PbO [P6₃mc, hexagonal], sheet, 4 layers by HISS => theoretical bandgap 2.75 eV; vs measured: bulk PbO (phase not stated): band gap 1.9 eV (298 K)
(001) YGe surface [I4₁/amd, tetragonal], 5.3 Å film by PBEsol => theoretical bandgap 0.00 eV; vs measured: bulk YGe (Cmcm): band gap 0 eV (metallic, no gap)
(110) FeTi₄ surface [I4/m, tetragonal], 15.0 Å film by r2SCAN => theoretical bandgap 0.00 eV
Cu₂CeLa₃O₈ [Amm2, orthorhombic] by HSE06 => theoretical bandgap 0.00 eV